Computed values

orthorhombic HfNiSi (#62); DFT (PBE); largest on-site spin moment 0.000 μ_B
trigonal WMo3Se7Te (#156); PBE+D3(BJ); formation enthalpy -0.58 eV per atom
AuSbPBr (P3m1), at 1 GPa; PBE+D3(BJ) (remark: doubtful); smallest first-neighbour distance of gold 2.208 Å
tetragonal Ca2ZrTiO6 (#123); r2SCAN+rVV10; Voigt–Reuss–Hill shear modulus 102.2 GPa; Young's modulus E in the Hill approximation 258.6 GPa; stiffness matrix element C11 315.9 GPa; stiffness matrix element C12 148.7 GPa; stiffness matrix element C13 89.24 GPa
3C-silicon carbide (#216); GW (G0W0 from PBE); calculated Eg 2.24 eV; vs measured: band gap = 2.36 eV (3C, 298 K)
trigonal TaMoS2Se2 (#156), (0001) biaxial strain, ε = +1.5%; r2SCAN meta-GGA; calculated Eg 0.00 eV
trigonal W3MoS7Se (#156), uniaxial strain ε = -0.5% along [1-100]; GFN1-xTB (tight binding) (remark: doubtful); CBM effective mass 1.24 mₑ
CoNiAl (P3m1); PET-OMat-S (machine-learned potential); lowest zone-center optical phonon frequency (negative if imaginary) 127.3 cm⁻¹